LAK on r2SCAN geometries predicts that an O atom (bonded to 3 In and 1 Zn; 3.00 Å from the defect) at interstitial H (charge +1; as a hydroxyl; nearest metals Zn at 2.3 Å, In at 2.6 Å, In at 2.6 Å, Zn at 2.6 Å and In at 2.9 Å) in a-In-Zn-O (cation ratio In:Zn = 2:1) (remark: such values missed their lab check; a learned potential made the glass) has a quadrupole coupling C_Q of ¹⁷O of -2.61 MHz. rev-vdW-DF2//r2SCAN+rVV10 predicts that SiH2I2/a-InGaZnO4, clean amorphous surface (coverage 0.86 per nm², reacted: split into SiH2I (on O) and I (on Zn), 1 I-Si bond opened) (remark: not checked against measurements; one small patch, and a learned potential made the glass; other products may be lower) has a reactive adsorption energy from the gas (negative if exothermic) of -2.88 eV. r2SCAN+rVV10 gives one NH3 molecule in organosilicate glass (SiCOH) with CH3/Si = 1/3 (Si30C10O55H30 model) (lowest-energy interstitial site of one cell, centre 2.8 Å from the nearest pristine host atom, shortest contact with the host H···O 2.44 Å, static configuration) (remark: the glass is a bond-switching model) a harmonic wavenumber of the guest with the glass held still (highest mode) of 3560 cm-1, a harmonic wavenumber of the guest with the glass held still (2nd highest mode) of 3550 cm-1, a harmonic wavenumber of the guest with the glass held still (3rd highest mode) of 3430 cm-1, a harmonic wavenumber of the guest with the glass held still (4th highest mode) of 1640 cm-1, a harmonic wavenumber of the guest with the glass held still (5th highest mode) of 1640 cm-1 and a harmonic wavenumber of the guest with the glass held still (6th highest mode) of 1070 cm-1. r2SCAN ΔSCF on r2SCAN+rVV10 geometries predicts that an F atom (bonded to Ti of the surface; one of 3 alike) of reacted ClF3 (split into Cl (on Ti) and 3 × F (on Ti)) on bare TiN(100) (coverage 0.86 per nm²) (remark: its lab check passed, but had no case like this; other products may be lower) has a core-level F 1s binding energy (from the Fermi level, calibrated to one measured line) of 683.93 eV. r2SCAN-D4//ωB97X-D3(BJ) gives the gas-phase dissociative ionization e⁻ + AlH(CF3) → AlH⁺ + CF3 + 2 e⁻ (remark: not checked against measurements) a thermochemical threshold energy at 0 K of 10.01 eV. PBEsol ΔSCF on r2SCAN+rVV10 geometries predicts that a surface Ir atom (bonded to H and 9 Ir, and to Si of the adsorbate; 1.1 Å below the adsorbate-free surface's top heavy atom; one of 2 alike) beside reacted SiH3 (split into Si (on Ir and O), OH (with O from the slab, with no bond to the surface) and 2 × H (on Ir)) on O-covered Ir(111) (0.25 ML, fcc sites, 2×2) (θ = 0.98 nm⁻²) (remark: its lab check passed, but had no case like this; other products may be lower) has a core-level Ir 4f7/2 binding energy (from the Fermi level, calibrated to one measured line) of 60.63 eV and a core-level Ir 4f7/2 binding-energy shift (relative to the substrate's own line) of -0.18 eV. RPBE//rev-vdW-DF2 predicts that SiCl4 adsorbed on Si/Ti-terminated Ti5Si3(0001) (remark: the same calculation in rev-vdW-DF2 missed its lab check; its magnetic state may differ from rev-vdW-DF2's; the program warned about an electronic state; some starts fell apart, so it may be short-lived) has an adsorption energy (negative if bound) of -0.93 eV and a formation energy (against HCl(g), SiH4(g) and H2(g)) of -3.68 eV. optB88-vdW//rev-vdW-DF2 gives *N(CH3)3 → *CH3N(CH2)CH3 + *H over Cu(111) (remark: not checked against measurements) a reaction energy (each species adsorbed separately) of 0.81 eV. DFT (r2SCAN) gives Ag (Fm-3m) (remark: not checked against measurements) a bulk ballistic conductance per area at 300 K (along [100]) of 0.856 ×10¹⁵ S/m². r2SCAN+rVV10 predicts that the reaction Ru(EtCp)2 → C14H17Ru* + H* (by C-H scission; Ru(EtCp)2 = bis(ethylcyclopentadienyl)ruthenium) at a full inhibitor layer of hexafluoroacetylacetone (enol) (bound by Hhfac → C5HO2F6* + ½ H2; 2.5 per nm²), less one molecule per cell, on bare Ru(0001) slab (1.57 nm² periodic slab model) (remark: not checked against measurements) has a transition-state energy (relative to the separated reactants) of -1.36 eV, an activation barrier (from the adsorbed state) of 0.01 eV, a shift of the transition-state energy by the inhibitor (inhibited less uninhibited surface, each at its best site) of 0.93 eV and a reaction energy (from the separated reactants to the adsorbed products) of -1.81 eV. optB88-vdW//r2SCAN+rVV10 predicts that (cyclopentadienyl)tris(dimethylamido)hafnium adsorbed on a full inhibitor layer of methanesulfonic acid (bound by MeSO3H → CH3SO3* + ½ H2; 6.1 per nm²) on bare W(110) (1.48 nm² cell) (remark: not checked against measurements) has a molecular adsorption energy (negative if bound) of -1.01 eV. HSE06-D3//r2SCAN+rVV10 gives acetic acid adsorbed on bare wurtzite ZnO(10-10) (coverage 0.75 per nm², reacted: split into C2H3O2 (on Zn) and H (on O), 1 O-H bond opened) (remark: not checked against measurements) a reactive adsorption energy from the gas (negative if exothermic) of -2.34 eV. ωB97M-V/C-PCM//B3LYP-D4 gives the aqueous oxidation of the Ge-Ge bond of GeH2(GeH3)-GeH3 (a cluster model of germanium) by H2O2 with HCl (3 further explicit waters, etchant at 1 mol/L, its parts already together, one-step oxidation) (remark: this method missed its lab check) a Gibbs energy of the reactant complex relative to the separated reactants (25 °C) of 50.6 kJ/mol and a Gibbs energy of the product complex relative to the separated reactants (25 °C) of -319.7 kJ/mol. r2SCAN-D4/SMD//B3LYP-D4 gives the Si(NH2)(OH)2-OSiH3 + OH⁻ reaction in water (Si–O cleavage, silicon oxynitride cluster model) (with 3 extra explicit water molecules and 1 M etchant, via an associative route) (remark: this method missed its lab check) a Gibbs energy barrier at 25 °C (largest rise from the reactants or any minimum reached first) of 47.5 kJ/mol and a log10 of the Eyring rate per bond in s⁻¹ (25 °C, 1 mol/L of etchant) of 4.5. optB88-vdW//rev-vdW-DF2 predicts that the SiCl adlayer on the Mo/Si-terminated (110) surface of tetragonal MoSi2 (periodic surface cell of 1.25 square nanometres) (remark: not checked against measurements; at best metastable in rev-vdW-DF2) has a mean formation energy per adsorbate (8.8 per nm², against SiH4(g), HCl(g) and H2(g)) of -1.26 eV. ωB97X-D3(BJ) gives the gas-phase reaction WF6 + SiF(OH)(OSiH3)2 → W(OSiF(OSiH3)2)F5 + HF (second reactant: a molecular model of a silanol beside a fluoride; surface modeled: silica) a W-F distance (reacting bond in the first reactant) of 1.84 Å, a W-F Mayer bond order (reacting bond in the first reactant) of 1.09, a Hirshfeld charge on the W in the first reactant of 0.99 e, a H-O distance (reacting bond in the second reactant) of 0.96 Å and a H-O Mayer bond order (reacting bond in the second reactant) of 0.93. ωB97X-D3(BJ) predicts that gaseous EtCOOH⁺ (doublet, cation of: propionic acid) has a Hirshfeld spin population on the CH2 group of 0.12, a Hirshfeld spin population on the C atom that bears no H of 0.05, a Hirshfeld spin population on the OH group of 0.04 and a Hirshfeld spin population on the O atom that bears no H of 0.75. HISS predicts that the Pd_Hf defect in baddeleyite-type HfO2 (net spin moment: 1 μB for charge +1, 0 μB for charge 0) (remark: such values missed their lab check) has a relaxation energy (charge +1, from the geometry of charge 0) of 1.17 eV, a Huang Rhys factor (charge +1, from the geometry of charge 0) of 39, an effective phonon energy (charge +1, along the +1/0 configuration coordinate) of 25 meV, a relaxation energy (charge 0, from the geometry of charge +1) of 1.15 eV, a Huang Rhys factor (charge 0, from the geometry of charge +1) of 36 and an effective phonon energy (charge 0, along the +1/0 configuration coordinate) of 27 meV. r2SCAN+rVV10 predicts that a suspended 8-cation-layer-thick TiO2 membrane cut parallel to the (100) plane of anatase (I41/amd) (cell: 2×1, cell area: 72 Å², HF uptake: 7 per face per cell) (remark: not checked against measurements) has a surface energy (mean of both faces, relative to the crystal and free HF at 0 K) of -0.93 J/m² and an energy change from the bare film (per HF taken up, negative if favorable) of -1.218 eV. DFT (r2SCAN) predicts that IrAl (CsCl prototype), Σ3 (112)[1-10] symmetric tilt grain boundary, Cl on Ir site (solute swapped for an Ir atom 0.7 Å from the plane of the boundary, one per 0.88 nm² of boundary area) (remark: not checked against measurements) has a segregation energy from a substitutional site in bulk IrAl (negative if bound) of -1.52 eV. CCSD(T)//ωB97X-D3(BJ) gives the gas-phase dissociative ionization e⁻ + EtNH2 → C2H5 + NH2⁺ + 2 e⁻ (parent molecule: ethylamine) a thermochemical threshold energy at 0 K of 14.69 eV. ωB97M-V//ωB97X-D3(BJ) gives the gas-phase dissociation Ga(iPr)2 → Ga(iPr) + iPr (remark: not checked against measurements) a bond dissociation energy at 0 K of 1.03 eV. DFT (r2SCAN) gives B_Si–Pt_Si in diamond cubic Si (charge 0, Cs but nearly C3v symmetry, local vibrational mode: the highest of 2, mainly a stretch of Si-B) a share of the mode's kinetic energy (on the defect's B) of 0.77, a share of the mode's kinetic energy (on a Si 2.05 Å from the defect's B) of 0.17, a share of the mode's kinetic energy (on a Si 2.08 Å from the defect's B) of 0.02, a share of the mode's kinetic energy (on a Si 2.09 Å from the defect's B) of 0.02 and an angle of the motion from a ⟨111⟩ direction (for the defect's B) of 5 degrees. DFT (PBEsol) predicts that polar orthorhombic (Pca21) ZrO2 with Ga on 6.25% of the cation sites and compensating vacancies on 1.56% of the O sites (stress-free, one quasi-random Zr30Ga2O63 cell, uniform polarization reversal with the polar and spacer layers swapping roles) (remark: the same calculation in r2SCAN+rVV10 missed its lab check; real films switch at far lower fields) has an intrinsic coercive field from the path's steepest slope (forward) of 6.2 MV/cm and an intrinsic coercive field from the path's steepest slope (backward) of 3.5 MV/cm. RPA+rSE@PBEsol//r2SCAN+rVV10 gives AlMe2Cl adsorbed on Si0.5Ge0.5(100), with OH on each dimer's Si and H on its Ge, on alternate sides of the row (adsorbed as the whole molecule, 0.82 per square nanometre) (remark: not checked against measurements; one random arrangement of the alloy; counts from the monomer, though the vapour can be largely dimers) an adsorption energy (negative if bound) of -1.58 eV. r2SCAN+rVV10 gives ZrO2 (Pca2₁) doped with Ge at 6.25% of the cation sublattice (film orientation (111), biaxial strain 0%, alloy model: one Zr30Ge2O64 SQS, domain state: single, tensor axes: 1 = long axis, 3 = P direction from the fluorite reference) a clamped-ion piezoelectric constant e33 of 0.59 C/m², an internal-strain part of the piezoelectric constant e33 of -2.58 C/m² and a clamped-ion elastic constant C33 of 435 GPa. optB88-vdW//rev-vdW-DF2 predicts that BF* on Rh(211) (remark: the same calculation in rev-vdW-DF2 missed its lab check) has a formation energy (against BH3(g), HF(g) and H2(g)) of -3.25 eV. DFT (PBEsol) gives wurtzite AlN in which Hf replaces 2.08% of the cations and C replaces 2.08% of the anions (unstressed, disorder represented by a single Al47HfCN47 quasirandom cell) a static permittivity perpendicular to c (at fixed strain) of 8.47 and a static permittivity along c (at fixed strain) of 10.94. r2SCAN on HSE06 geometries predicts that the C_B defect in h-BN (P63/mmc) (at the measured lattice, charge 0, spin 1/2, about C3v symmetry, nucleus: B with 3 N at 1.44 to 1.45 Å, 2.49 Å from the atom with the most spin, mean of 6 alike) (remark: in a test radical the isotropic part was over 25% off the all-electron value) has an isotropic ¹¹B hyperfine coupling a of 3.63 MHz and an axial ¹¹B hyperfine coupling b (A∥ = a + 2b) of 1.82 MHz. B3LYP-D4/C-PCM predicts that water-induced Si–Si bond scission in the Si(OH)3-SiH3 cluster model of silicon in aqueous solution (1 further explicit water, in pure water, associative path) (remark: this method missed its lab check) has a Gibbs energy rise at 25 °C (between the two points that set ωB97M-V's barrier) of 130.4 kJ/mol. B3LYP-D4/C-PCM gives H2O2-mediated Si–Si oxidation in water at the SiH2-Si edge unit of a Si(100) cluster model (ten-atom Si cage, dangling bonds saturated with hydrogen) (1 M etchant, +3 explicit H2O, multi-step oxidation) (remark: this method missed its lab check; a lower path may exist) a Gibbs energy rise at 25 °C (between the two points that set ωB97M-V's barrier) of 141.8 kJ/mol. HSE06 on r2SCAN geometries gives an In atom (bonded to 5 O and 1 H; to 6 O without the defect; 2.20 Å from the defect) at an O vacancy holding one H (charge +1; as H on metal; the missing O was bonded to 3 In; nearest metals In at 2.1 Å, In at 2.3 Å, In at 3.1 Å, In at 3.7 Å and In at 3.9 Å) in amorphous form of In2O3 (remark: such values missed their lab check, which had only other elements; a learned potential made the glass; includes a lasting rearrangement of the glass; the sign means little, as η is near 1) a quadrupole coupling C_Q of ¹¹⁵In of -178 MHz.